* AlS [R3m]: rev-vdW-DF2 V/N 21.8 Å^3/atom